Computed values

| Compound | Space group | System | Method | Remark | Result |
|---|---|---|---|---|---|
| BaZnPF | P4/nmm, #129 | Er_Ba defect | HSE06 | further charges may be stable; 4f levels left out | donor level (+/0) above Ev 1.21 eV; donor level (+/0) below Ec 0.01 eV |
| ScSbSe3 | R3m, #160 | Sb_Sc defect, in the growth limit that most favours this defect | r2SCAN+rVV10 with HSE06 band edges | further charges may be stable; Its formation energy is below zero at every Fermi level, so either the crystal takes up this defect in bulk, or a competing phase that would limit it isn't listed | formation energy (charge 0, Fermi level at VBM) -0.18 eV |
| tilasite (CaMg(AsO4)F) | - | - | r2SCAN with HSE06 band edges | only lower bounds | p-type doping limit above the VBM 1.67 eV; n-type pinning energy below the conduction band minimum 1.22 eV |
| Bi3(TeO6)(BO3) | P6_3, #173 | Pb_Bi defect | DD-RSH-CAM | - | transition level (+/-) above Ev 1.63 eV; transition level (+/-) below Ec 3.21 eV |
| β-trisilicon tetranitride | - | (O_i + O_i) complex | r²SCAN | O_i–O_i(-4) may not be converged; O_i–O_i can rearrange into a lower defect | transition level (2-/4-) above Ev 3.23 eV |
| (110) La3YO6 surface | Ia-3, #206 | outermost layer LaO3, subsurface 2 La and, on the other side, outermost layer LaO2, subsurface Y2O2 | r²SCAN | - | average surface energy 0.96 J m-2; energy of the lowest unoccupied surface state below the CBM 0.27 eV; average isotropic surface stress (positive = tensile) 0.2 N/m |
| MgZn2S3 | Imm2, #44 | self-trapped hole polaron | r²SCAN | no self-trapped carrier was found | trapping energy E_trap 0.00 eV |
| AgGaTe2 | I-42d | Ga on Ag's site, in the growth that favours it most | r2SCAN+rVV10 with HSE06 band edges | further charges may be stable | formation energy (charge +2, Fermi level at VBM) 0.07 eV; formation energy (charge +1, Fermi level at VBM) 0.78 eV; formation energy (charge 0, Fermi level at VBM) 1.38 eV; formation energy (charge -1, Fermi level at VBM) 3.25 eV; formation energy (charge -2, Fermi level at VBM) 4.43 eV |
| Zn2Ge2AsP3 | C2, #5 | O_As defect, in the growth limit that most favours this defect | r2SCAN with HSE06 band edges | further charges may be stable | midgap formation energy 2.00 eV |
| L-Mg2NF | - | Va_Mg defect | HSE06 | - | double acceptor level (-/2-) above Ev 1.34 eV; double acceptor level (-/2-) below Ec 2.26 eV |
| elpasolite Cs2NaErCl6 | - | Va_Cs defect, in the growth limit that most favours this defect | r2SCAN+rVV10 with HSE06 band edges | further charges may be stable | midgap formation energy -0.12 eV |
| (110) full-Heusler ScPd2Pb surface | - | outermost layer ScPd2Pb, subsurface ScPd2Pb | r²SCAN | - | surface energy σ 1.03 J m-2 |
| Ca2AlO3Br | P4/nmm | - | r2SCAN+rVV10 | - | cell volume per atom 14.5 Å³/atom |
| Mg(Ta0.107Bi0.893)2O6 | P4_2/mnm, #136 | randomly mixed alloy | r²SCAN | - | cell volume per atom 12.6 Å³/atom |
| Ag2AlBO4 | I-4 | (123) surface, ending in O over Ag (out of AgO) and Ag, from the bulk band edges | r²SCAN | - | conduction band minimum below the vacuum level 3.92 eV |
| scandium sesquisulfide (Sc2S3) | C2/m, #12 | Li_i defect | r2SCAN with HSE06 band edges | - | donor level (+/0) above Ev 1.90 eV; donor level (+/0) below Ec 0.01 eV |